{"compound": "2H-AlN", "system": "substitutional Au impurity at the Al site (Au_Al), charge +2, spin 1, about C3v symmetry, nucleus: Al with 4 N at 1.87 to 1.96 Å, 3.11 Å from the atom with the most spin, mean of 3 alike", "method": "HSE06", "remark": "the isotropic part lacks core polarization", "²⁷Al Fermi contact coupling A_iso [MHz]": 2.09, "²⁷Al dipolar hyperfine coupling b (A_∥ = a_iso + 2b) [MHz]": 0.34}
{"compound": "theta-Al2O3", "system": "O vacancy adjacent to an interstitial H atom (V_O–H_i), charge 0, spin 1/2, on the O site with 3 Al at a mean 1.79 Å, about Cs symmetry, nucleus: Al with 3 O at 1.76 to 1.80 Å and 1 H at 1.93 Å, with the most spin, mean of 2 alike", "method": "HSE06", "remark": "this charge is never the stable one; the isotropic part lacks core polarization", "²⁷Al Fermi contact coupling A_iso [MHz]": 425, "²⁷Al dipolar hyperfine coupling b (A_∥ = a_iso + 2b) [MHz]": 26.0}